Q: What does HSE give for a (010)-oriented surface of α-PbO2 (Pbcn) (5.9 Å thick film) (remark: doubtful: it includes the strain energy of another functional's geometry)?
A: The surface energy is 0.93 J/m2.

Q: What does vdW-DF give for a (100)-oriented surface of C1 N1 Ti2 W2 (I-4m2) (4.2 Å thick film) (remark: doubtful: it includes the strain energy of another functional's geometry)?
A: The surface energy is 1.99 J/m2.

Task: estimate the GGA-PBEsol result for the (100) surface of Mn5Fe (Cmmm) (10.5 Å film) (remark: doubtful: the cells may be in different spin or electronic states, so their differences needn't come from the stated change).
Answer: surface energy 3.46 J/m2

Q: What does HSE give for a (110)-oriented surface of Ag5 Zr3 (P4/mmm) (4.7 Å thick film) (remark: doubtful: it includes the strain energy of another functional's geometry)?
A: The surface energy is 1.23 J/m2.

Q: What does r²SCAN give for a (100)-oriented surface of Cr1 Mo1 W1 (P4/nmm) (9.1 Å thick film)?
A: The surface energy is 3.59 J/m2.

Q: What does HSEsol give for a (101)-oriented surface of Hf5 Te4 (I4/m) (14.1 Å thick film) (remark: doubtful: it includes the strain energy of another functional's geometry)?
A: The surface energy is 1.31 J/m2.

Task: estimate the SevenNet-l3i5 (machine-learned potential) result for a (100)-oriented surface of B2 Ga1 P3 (Imm2) (6.7 Å thick film).
Answer: surface energy 1.02 J/m2

Task: estimate the PBEsol+U result for a (010)-oriented surface of Ba2 Ca1 Mo1 O6 (C2/m) (11.7 Å thick film) (remark: doubtful: it includes the strain energy of another functional's geometry).
Answer: surface energy 0.95 J/m2

Task: estimate the r²SCAN result for a (010)-oriented surface of Hf2 N2 Ti1 Zr1 (Amm2) (15.0 Å thick film).
Answer: surface energy 2.43 J/m2

Task: estimate the PET-MAD-S 1.6 (machine-learned potential) result for a (100)-oriented surface of Au8 In1 (C2/m) (17.2 Å thick film).
Answer: surface energy 0.98 J/m2

Q: What does GGA-PBEsol give for a (001)-oriented surface of Rh1 Ti3 (Cmcm) (4.4 Å thick film)?
A: The surface energy is 2.16 J/m2.

Q: What does GAM give for a (001)-oriented surface of Ca1 Ni4 Sn6 (I-42m) (9.4 Å thick film) (remark: doubtful: it includes the strain energy of another functional's geometry)?
A: The surface energy is 0.45 J/m2.